Calculations on a-Ag5Ge13Sb21Se61 (at.%) with r²SCAN+rVV10 (remark: a learned potential made the glass) yield a mass density ρ_m of 5.062 g/cm^3, an elastic modulus (E) of 21.0 GPa, a mean coordination number of 2.78, a bond length averaged over all bonds of 2.557 Å and a ΔE_form of -0.172 eV per atom.
Calculations on a-(SiO2)0.75(Al2O3)0.25 with r²SCAN with HSE06's shift (remark: a learned potential made the glass) yield a calculated optical band gap (Tauc) of 6.40 eV and a n(633 nm) of 1.509.
Calculations on amorphous Ti88Zr12 oxide with r²SCAN (remark: a learned potential made the glass) yield a dielectric constant κ (static) of 29.1.
With r²SCAN with HSE06's shift, we obtain for a-As20Sb41Te39 (at.%) (remark: a learned potential made the glass) a n(1550 nm) of 5.404.
With r²SCAN+rVV10, we obtain for a-Ge13Sb30Se57 (at.%) (remark: a learned potential made the glass) a mass density ρ_m of 4.981 g/cm^3, an elastic modulus (E) of 20.7 GPa, a mean coordination number of 2.63, a bond length averaged over all bonds of 2.577 Å and a ΔE_form of -0.165 eV per atom.
Calculations on a-B60N40 (2.853 g/cm3) with r²SCAN with HSE06's shift (remark: a learned potential made the glass; this method failed a lab check: refractive index) yield a n(633 nm) of 2.734.
Calculations on 66.2HfO2·27.4Ta2O5·6.4ZrO2 glass with r²SCAN+rVV10 (remark: a learned potential made the glass) yield a mass density ρ_m of 8.621 g/cm^3, an elastic modulus (E) of 131 GPa, a cation coordination number (mean) of 6.27, a bond length averaged over all bonds of 2.061 Å and a ΔE_form of -3.40 eV per atom.
Calculations on a-Ge18Si10As27Te36.9Se8.1 (at.%) with r²SCAN+D3 (remark: a learned potential made the glass) yield an energy of formation per atom of 0.0244 eV per atom.
Calculations on a-Se90Ge10 with r²SCAN (remark: a learned potential made the glass) yield a dielectric constant κ (static) of 7.80.
Calculations on a-Si0.9B0.1O1.42N0.35 with r²SCAN+rVV10 (remark: a learned potential made the glass) yield a mass density ρ_m of 2.204 g/cm^3, an elastic modulus (E) of 79.0 GPa, a cation coordination number (mean) of 3.86, a bond length averaged over all bonds of 1.630 Å and a ΔE_form of -2.45 eV per atom.
Calculations on amorphous Ge50Si20Se30 with r²SCAN (remark: a learned potential made the glass) yield a dielectric constant κ (static) of 16.8.
With r²SCAN+rVV10, we obtain for a-(Bi2O3)0.538(PbO)0.308(TiO2)0.154 (remark: a learned potential made the glass) a mass density ρ_m of 7.966 g/cm^3, an elastic modulus (E) of 40.1 GPa, a cation coordination number (mean) of 4.80, a bond length averaged over all bonds of 2.239 Å and a ΔE_form of -1.51 eV per atom.